DFT results

r2SCAN gives a magnesium-on-tin substitution (MgSn) in Ag6SbSn (P4/mmm, No. 123) (sublattice concentration 1/4) (remark: doubtful) a density of states within about 0.4 eV of the Fermi energy of 0.286 states/eV per atom.
HSE06 predicts that the (11-20) facet of CaHSbZn (R-3m, No. 166) (film thickness 10.8 Å) has a calculated minimum vertical band gap of 1.667 eV.
HSEsol gives the (010) facet of MgSe2Zn (Pmc21, No. 26) (film thickness 7.1 Å) (remark: doubtful: it includes the strain energy of another functional's geometry) a specific surface energy of 0.5 J/m².
r2SCAN+SOC predicts that TaVGa (Imma) has a volume of 15 Å³ per atom.
r2SCAN predicts that As substituting for Se in Cd8SeTe7 (P3m1) (1 in 4) has a calculated largest spacing between adjacent energy levels near the Fermi level of 1.041 eV and a calculated HOMO-LUMO energy gap ΔEHL of 0.000 eV.
SevenNet-l3i5 (machine-learned potential) gives Ge2O10Sb3 (C2/m, No. 12) a K0 of 113 GPa.
rev-vdW-DF2 predicts that a neutral Ag-on-Pt antisite in CaPt4Ag (F-43m) (24-atom cell, from the pure elements) (remark: doubtful: it includes the strain energy of another functional's geometry) has an E_f of 0.8 eV.
PBEsol gives a (001)-cut slab of GaO4Ru (film thickness ca. 8 Å, Miller indices {101} in the underlying tetragonal lattice, S substitution at the outermost O positions) a mean NN distance of 1.953 Å, a vertical distance between the top and bottom atoms of 8.040 Å and a dNN between a substituted site and the rest of the film of 2.202 Å.
rev-vdW-DF2 predicts that the (11-20) facet of BrCa4IN2 (R-3m, No. 166) (film thickness 3.7 Å) has a calculated bandgap energy of 1.3 eV.
PBEsol gives the (001) facet of GeMn2 (I4/mmm, No. 139) (film thickness 6.1 Å) a magnetization M of 1.1 μB/atom.
r2SCAN-L gives ScHfZn2 (Fm-3m) (remark: doubtful: it includes the strain energy of another functional's geometry) an E_f of -0.3 eV per atom.
PBEsol gives Hf2ZrN (Cmmm) a polycrystalline shear wave velocity of 2.535 km s⁻¹ and a θD^el of 326.1 K.
MACE-MPA-0 (machine-learned potential) gives neutral copper on the antimony site (CuSb) (site 1 of 3) in Cu11Sb3 (Pm, No. 6) (28-atom host supercell, Cu-rich regime) an E_f of 0.1 eV.
LDA predicts that ZrFeRhGa (F-43m) has a density of states within about 0.2 eV of the Fermi energy of 0.183 states/eV per atom and a Fermi-surface average of vF of 2.848 10⁵ m/s.
r2SCAN gives the (100) facet of BeGeN2 (Pna21, No. 33) (film thickness 5.1 Å) an ionization potential (IP) of 5.8 eV.
RS-DDH predicts that Sb2VO5 (P-1) has a calculated HOMO-LUMO energy gap ΔEHL of 3.086 eV and a largest local magnetic moment (spin contribution) of 1.000 Bohr magnetons.
r2SCAN gives neutral platinum on the tellurium site (PtTe) in PtSnTe (Pca21, No. 29) (24-atom supercell) (remark: doubtful: the average over energy may be far from the value at the Fermi level itself, and can even change the other way) a density of states within about 0.4 eV of the Fermi energy of 0.154 states/eV per atom.
r2SCAN predicts that the (100) facet of Li2RaSe4Sn (I-42m, No. 121) (film thickness 3.6 Å) has a calculated bandgap energy of 2.2 eV.
r2SCAN+rVV10 gives ClI5Mn2 (Amm2, No. 38) a density of states within about 0.4 eV of the Fermi energy of 0.648 states/eV per atom, a spin polarization near EF of 80.35 % and a largest local magnetic moment (spin contribution) of 4.051 Bohr magnetons.
r2SCAN gives a neutral vacancy on the phosphorus sublattice (VP) (6-fold site) in P4Ru6Y (P-6m2, No. 187) (33-atom supercell) an average outward displacement of the defect's nearest neighbors of -0.003 Å and a largest displacement of a host atom of 0.061 Å.
r2SCAN gives the (11-20) facet of O3OsTl (R-3, No. 148) (film thickness 10.7 Å) an ionization potential (IP) of 4.2 eV.
HSE12 predicts that the (110) facet of Al3Ir2Mn (P4/mmm, No. 123) (film thickness 8.3 Å) has a magnetization M of 0.7 μB/atom.
r2SCAN gives AlNi9Ta2 (P4/mmm, No. 123) a density of states within about 0.4 eV of the Fermi energy of 0.794 states/eV per atom.
PET-OMat-S (machine-learned potential) predicts that a neutral vacancy on the arsenic sublattice (VAs) in AsSe3Y4 (Pm-3m, No. 221) (relative to the pure elements, supercell of 32 atoms) has an E_f of 3.6 eV.